| Crystal | Method | Remark | log10 of the backward rate constant in site⁻¹ s⁻¹ at 300 °C and unit coverages |
|---|---|---|---|
| MoO2Cl2* + AlH3* → AlH3Cl* + MoO2Cl* on Mo(110) | harmonic transition-state theory on rev-vdW-DF2 | this method missed its lab check on barriers; a bond is so stretched that an adsorbate may be little more than its pieces; only an estimate, as no saddle converged | 0.0 |